Computed values

Calculations on thermal ALD of Ru on Ru(0001) from Ru(N,N'-dimethylacetamidinate)2(CO)₂, followed by O₂ (doses: 10 Pa for 2 s then 100 Pa for 10 s, with 5 s purges, Me-amd: N,N'-dimethylacetamidinate) with a mean-field microkinetic model on rev-vdW-DF2 (worse than guessing on published processes) (remark: this model missed its lab check; the model has no sink for the precursor's carbon, so any that stays limits growth; no growth of Ru, with solid RuO2 favoured; that may be false, as this functional puts deposition too far uphill) yield a net Ru gain per ALD cycle at a substrate temperature of 100 °C of 0.00 atoms/nm².